Computed values

According to TASK, AlAsO4 (space group F-43m) (remark: doubtful) has a mh* (harmonic average over directions) of 1.826 m_0.
According to PBEsol, ordered Ba0.5Sr0.5Te (space group R3m) has a mh* (harmonic average over directions) of 0.337 m_0, a Hill shear modulus of 17.62 GPa, a Young's modulus (Voigt–Reuss–Hill average) of 44.92 GPa, a ΔE relative to P4/mmm of 37.83 meV/atom and a Hill-averaged Poisson ratio of 0.275.
At the MN12-L level, ordered LiMgAs0.5P0.5 (space group P-4m2) (1 + 1 superlattice) shows a mh* (harmonic average over directions) of 0.446 m_0.
According to PBEsol, PbHgS2 (space group P3m1) has a mh* (harmonic average over directions) of 0.787 m_0.
According to r2SCAN, YInSTe (space group R3m) has a mh* (harmonic average over directions) of 0.324 m_0.
At the r2SCAN+D3(BJ) level, BiO6ScSr2 (space group I4/m) (remark: doubtful) shows a mh* (harmonic average over directions) of 2.279 m_0.
According to PBEsol, AsBaK (space group F-43m) (remark: doubtful) has a mh* (harmonic average over directions) of 1.141 m_0.
According to r2SCAN+SOC, Lu6S12W (space group R-3) has a mh* (harmonic average over directions) of 0.504 m_0.
According to PBEsol, CaCu2SSe3Sn (space group Cm) (remark: doubtful) has a mh* (harmonic average over directions) of 0.659 m_0.
According to BLYP, CoO3Ta (space group R-3) (remark: doubtful) has a mh* (harmonic average over directions) of 6.456 m_0.
According to PBEsol, Sc2Se3 (scandium(III) selenide) (space group R-3c) has a mh* (harmonic average over directions) of 0.269 m_0, a Hill shear modulus of 29.47 GPa, a Young's modulus (Voigt–Reuss–Hill average) of 77.69 GPa, a c11 of 102.4 GPa and a c12 of 52.03 GPa.
According to PBEsol, As3CsMg4 (space group P4/mmm) has a mh* (harmonic average over directions) of 1.039 m_0, a Hill shear modulus of 19.16 GPa, a Young's modulus (Voigt–Reuss–Hill average) of 46.96 GPa, a c11 of 78.60 GPa and a c12 of 14.21 GPa.
At the r2SCAN+rVV10 level, ordered In0.2Ga0.8P0.6As0.4 (space group R3m) shows a mh* (harmonic average over directions) of 0.199 m_0.
According to LDA, MgPbSe2 (space group Pmn21) has a mh* (harmonic average over directions) of 0.938 m_0.
According to r2SCAN+SOC, CaFr2H4 (space group I4/mmm) has a mh* (harmonic average over directions) of 0.935 m_0.
At the HSE06 level, Br6CdSi (space group R-3) (remark: doubtful) shows a mh* (harmonic average over directions) of 1.177 m_0.